Computed values

- Si dangling bond (backed by two Ge and one Si) with N in place of the Si near the interface of HfO2/SiO2 on Si0.75Ge0.25(001) strained to Si, 0.6 Å inside Si0.75Ge0.25 from its lower (001) interface with SiO2 (interface 4): r2SCAN (remark: one site in one model; not checked against measurements) passivation reaction energy (negative if exothermic) exchanging atoms with N2 molecules and Si (Fermi level at mid-gap of Si0.75Ge0.25) -0.48 eV